{"compound": "FE BaTiO3 (tetragonal, P4mm, (001) orientation) between the Rh-terminated faces of two RhAl(001) electrodes shorted together", "system": "abrupt interfaces, CsCl-type RhAl strained to match a single-domain, BaO-terminated film of 17 cation planes", "method": "PBEsol in Quantum ESPRESSO on r2SCAN+rVV10 geometries", "remark": "the same calculation in HSE06 missed its lab check; the electrode is strained by up to 5.7%", "electron barrier (interface that the polarization points away from) [eV]": 0.31, "electron barrier (interface that the polarization points toward) [eV]": 0.43, "hole barrier (interface that the polarization points away from) [eV]": 1.52, "hole barrier (interface that the polarization points toward) [eV]": 1.39}
{"compound": "wurtzite Al0.67Sc0.33N(0001) capacitor with short-circuited Pt(111) electrodes", "system": "8 cation planes thick, ordered alloy with zigzag chains of the rarer cation, fcc Pt strained to fit the film, abrupt single-domain model, with Sc in place of all the outermost cations at its top interface, polarized toward the top interface", "method": "PBEsol with a finer k-mesh on r2SCAN+rVV10 geometries", "remark": "the same calculation in HSE06 missed its lab check; a band edge may be pinned at the Fermi level", "electron barrier (interface that the polarization points away from) [eV]": 1.62, "electron barrier (interface that the polarization points toward) [eV]": 2.63, "hole barrier (interface that the polarization points away from) [eV]": 1.30, "hole barrier (interface that the polarization points toward) [eV]": 0.29}